DFT results

| crystal | case | theory | remark | solute segregation energy, referenced to a substitutional site in bulk RhAl (negative values favour segregation) [eV] |
|---|---|---|---|---|
| Cu substituting for Rh at the Σ5 (310)[001] symmetric tilt grain boundary in RhAl with the CsCl structure | substitutional at a Rh site 2.1 Å from the GB plane, one solute per 0.84 nm² | DFT (r2SCAN) | not checked against measurements | -0.35 |